Calculated properties

According to HISS, interstitial H near the interface of SiO2 on the polar faces of 4H-SiC (model 3) (2.4 Å into the amorphous SiO2 from interface 2, the C face, (000-1), of 4H-SiC against SiO2, bonded to 1 O at charge +1, bonded to 1 O at charge -1) (remark: one site in one model; includes a wider rearrangement of the stack; its rebonding leaves an atom further out short of a bond; involves a charge that breaks a bond of the interface's own; the H stays a proton, with its electrons on the stack's own atoms; the same calculation in HSE06 missed its lab check) has a thermodynamic charge-state transition energy (0/-1) measured from the valence band top of 4H-SiC of 2.36 eV.